Compound	Space group	Theory	Remark	Result	experimental value
tetragonal CsInCl₃	#87	r2SCANh	-	lattice constant a 17.080 Å; lattice constant c 11.096 Å	-
hexagonal cadmium(II) selenide	-	r2SCAN0	-	formation energy -0.86 eV/atom	formation enthalpy = -147.1 kJ/mol (α, 298.15 K, third-law evaluation, Knudsen effusion vapour pressure)
scheelite-type barium molybdate(VI)	-	DFT-HSE06	the highest polar mode's	TO phonon at Γ 829 cm⁻¹	-
zircon-type yttrium chromate(V)	-	BLYP	-	formation energy -2.81 eV/atom	-
LiBa4Ga5Se12	P-421c	DFT-HSE06	-	calculated band gap 2.86 eV	-
AlB2-type VB2	P6/mmm	HSE06+D3	-	isotropic shear modulus 301 GPa; isotropic Young's modulus 696 GPa; isotropic Poisson's ratio 0.155; elastic constant C11 812 GPa; elastic constant C12 134 GPa; elastic constant C13 135 GPa	Young's modulus = 510 GPa
Ni2SiO4	Fd-3m	vdW-DF2	-	lattice constant a 8.269 Å	a = 8.044 Å (spinel, single crystal, single-crystal X-ray diffraction)
rhombohedral Sn₄As₃	#166	DFT-r2SCAN	-	lattice constant a 4.111 Å; lattice constant c 36.438 Å	a = 4.09, c = 36.06 Å (laitakarite type)
tetragonal platinum monosulfide	#131	PET-OMATPES (a learned potential that was trained on r2SCAN), at its own relaxed structure and not DFT's	-	formation energy -0.54 eV/atom	formation enthalpy = -81.6 kJ/mol (cooperite)
Magnéli phase V₅O₉	-	revTPSS	-	net magnetic moment 0.50 μB/atom	-
monoclinic zinc hexathiohypodiphosphate	#12	BEEF-vdW	-	volume 21.8 Å³/atom	-
L21 Ru₂TiSi	-	MS2	-	lattice constant a 5.952 Å	a = 5.96 Å (L2_1, powder, XRD Rietveld refinement)